Calculated properties

At the HSE06 level, Ca on Hf's site next to W on Hf's site in monoclinic HfO2 (P21/c) (charge -1, spin 1/2, about C1 symmetry, nucleus: O with 1 W at 1.91 Å, 1 Hf at 2.03 Å and 1 Ca at 2.22 Å, 1.91 Å from the atom with the most spin) (remark: the sign means little, as η is near 1) shows an eQV_zz/h at the ¹⁷O nucleus of 3.05 MHz and a nuclear quadrupole coupling asymmetry η of 0.98.

At the r2SCAN+rVV10 level, a gain peak (mostly the O-H stretch of weakly hydrogen-bonded OH bonded to Si; the higher in wavenumber of 2 such) in the infrared difference spectrum (after less before, reacting groups only, field normal to the surface, 20 cm-1 line width) of the step O-H* + HfCp2Me2 → O-Hf(C5H5)2Me* + CH4 on (101) surface of α-cristobalite SiO2 with 4.9 Q³ silanols/nm² (A_cell = 1.6 nm²) (remark: not checked against measurements; the product may have lower forms) shows an integrated absorption intensity A gained per cell, as for one IR line of equal height of 53 km/mol.